Fe₅Ir₄ in I4/mmm / mBEEF (remark: not the ground state) / magnetic moment per atom: 1.5 μB/atom
Zr₄Pd₄Cu₄Ga₂AlIn in I4̄2m / r²SCAN / calculated E_gap: 0.0 eV
Ga₇Bi₃As₂Sb₂ in R3m / PBEsol / average volume per atom: 28 Å³ per atom
SrTi3O7 in P21/m, +2% uniaxial strain along [100] / G0W0+BSE / exciton binding energy (lowest direct state): 0.644 eV / refractive index n at 589 nm with electron-hole interaction: 2.176